Simulation summary

PBE gives Sc2InAlN4 (Cm) (at 5 GPa) a volume of 10.9 Å³ per atom.